First-principles data

## orthorhombic MoW2NbS8 (Imm2)
PBE+D3(BJ) results
distance from W to its farthest first-shell neighbor: 2.414 Å

## orthorhombic WTiO5 (Amm2), -4.5% biaxial strain in the (100) plane
PBE results
distance from W to its farthest first-shell neighbor: 1.998 Å
lattice strain perpendicular to the (100) planes: 0.607 %

## monoclinic Mo2WTa (P2/m), +2% biaxial strain in the (001) plane
PBE results
distance from W to its farthest first-shell neighbor: 2.842 Å
lattice strain perpendicular to the (001) planes: -1.737 %

## W3MoSi8 (C2/m), at 10 GPa
PBEsol results
distance from W to its farthest first-shell neighbor: 2.588 Å
volumetric strain: -3.938 %

## β-WP2
PBE results
distance from W to its farthest first-shell neighbor: 2.507 Å

## orthorhombic ordered W0.5Mo0.5 (Cmmm), +2% biaxial strain in the (010) plane
PBE results
distance from W to its farthest first-shell neighbor: 2.804 Å
lattice strain perpendicular to the (010) planes: -1.775 %

## NbWO4 (Cmmm), +2.25% uniaxial strain along [001]
PBE results
distance from W to its farthest first-shell neighbor: 2.060 Å
average transverse strain: -0.592 %

## orthorhombic MoTiW2Se8 (Pmm2), at 1 GPa
r²SCAN+D3(BJ) results
distance from W to its farthest first-shell neighbor: 2.531 Å
volumetric strain: -2.135 %

## WCS (C2/m), at 7.5 GPa
r2SCAN results
distance from W to its farthest first-shell neighbor: 2.176 Å
volumetric strain: -2.933 %

## orthorhombic MoW2N3 (Imm2), +1.2% biaxial strain in the (001) plane
r2SCAN results
distance from W to its farthest first-shell neighbor: 2.231 Å
lattice strain perpendicular to the (001) planes: -0.825 %